TaZrSiN (space group R3m)
functional: DFT (LDA)
ΔHf: -1.00 eV atom⁻¹